Relaxed structures from a DFT study of the recoil ejection of O from the surface of initially bare TiN(100), then modified (added O: 16.8 per nm²)

They can include metastable forms, forms that only their symmetry keeps from distorting, and reference structures, such as a clean host or a free molecule. Many lattices were held, and may come from another functional. Learned potentials proposed many of the starting structures, and made any amorphous part.

A slab (32 N, 12 O and 32 Ti atoms), relaxed in r2SCAN with the first 32 atoms held:
76
Lattice="8.4487 0 0 0 8.4487 0 0 0 25.7" pbc="T T F"
N 0 0 2
Ti 2.112 0 2
N 4.224 0 2
Ti 6.337 0 2
Ti 0 2.112 2
N 2.112 2.112 2
Ti 4.224 2.112 2
N 6.337 2.112 2
N 0 4.224 2
Ti 2.112 4.224 2
N 4.224 4.224 2
Ti 6.337 4.224 2
Ti 0 6.337 2
N 2.112 6.337 2
Ti 4.224 6.337 2
N 6.337 6.337 2
Ti 0 0 4.112
N 2.112 0 4.112
Ti 4.224 0 4.112
N 6.337 0 4.112
N 0 2.112 4.112
Ti 2.112 2.112 4.112
N 4.224 2.112 4.112
Ti 6.337 2.112 4.112
Ti 0 4.224 4.112
N 2.112 4.224 4.112
Ti 4.224 4.224 4.112
N 6.337 4.224 4.112
N 0 6.337 4.112
Ti 2.112 6.337 4.112
N 4.224 6.337 4.112
Ti 6.337 6.337 4.112
N 0.009 4.233 6.179
N 4.232 4.233 6.18
N 2.113 6.34 6.225
N 6.337 6.34 6.225
N 4.219 8.438 6.184
N 8.444 8.438 6.184
N 2.112 2.112 6.275
N 6.336 2.112 6.274
Ti 0.001 6.334 6.34
Ti 4.224 6.334 6.34
Ti 2.113 8.396 6.28
Ti 6.337 8.394 6.279
Ti 0.001 2.11 6.446
Ti 4.225 2.111 6.446
Ti 2.115 4.282 6.409
Ti 6.339 4.283 6.406
O 2.062 0.075 8.22
O 6.287 0.075 8.22
N 2.165 4.119 8.283
N 6.39 4.119 8.28
N 4.223 2.066 8.389
N 8.447 2.065 8.389
O 0.009 6.347 8.385
O 4.232 6.344 8.385
Ti 2.111 2.15 8.464
Ti 6.336 2.151 8.451
Ti 1.085 7.532 9.443
Ti 5.309 7.529 9.441
Ti 3.222 5.083 9.477
Ti 7.448 5.083 9.474
O 2.142 2.011 10.339
O 6.356 2.012 10.34
Ti 4.196 2.062 10.314
Ti 8.394 2.058 10.315
O 2.123 6.309 10.301
O 6.349 6.308 10.3
O 0.159 0.126 10.533
O 4.387 0.125 10.531
O 4.096 3.954 10.577
O 8.318 3.951 10.576
N 4.334 2.018 12.704
N 8.435 2.014 12.705
N 0.052 2.007 13.814
N 4.501 2.012 13.802
